Crystal, Space group, Case, Theory, Computed minimum vertical band gap [eV]
MgHgS2, R3m, on the lattice of MgCdS2, DFT-HSE06, 1.714